Crystal; Space group; Case; Functional; Volume [Å³/atom]
VTi₃O₈; P4̄m2; [001] axis strained uniaxially by -3%; MACE-MPA-0 (machine-learned potential); 11.6
Cd₂MgTe₃; P3m1; [112̄0] axis strained uniaxially by +2.4%; MACE-MPA-0 (machine-learned potential); 36.3